First-principles data

amorphous form of InGaZnO₄, Ga atom (bonded to 4 O; 2.49 Å from the defect) at interstitial H (charge -1; as a hydroxyl; nearest metals Zn at 2.3 Å, Ga at 2.3 Å, Ga at 2.5 Å, Ga at 2.6 Å and Zn at 2.9 Å) by r2SCAN (remark: such values missed their lab check; a learned potential made the glass; it may ionize in a larger cell; metals trap two of the electrons, and in HSE06 such forms are almost never as stable as charge +1; the sign means little, as η is near 1) → nuclear quadrupole coupling constant C_Q of ⁷¹Ga 19.8 MHz, η (EFG) 0.90